First-principles data

Compound, Case, Functional, Remark, Mean effective coordination number of Ge, Mean bond length of Ge [Å], Mean Bader charge of Ge [e], Mean change in the bond vectors far from the dopants [Å]
free-standing (001) slab of monoclinic (P21/c) ZrO2 with 6 cation layers, "2×1, bare, 1 Ge for Zr per cell (54 Å²), dopants in the middle layers of the film", r2SCAN+rVV10, not checked against measurements; the doped film is only metastable, 4.9, 1.875, 2.48, 0.04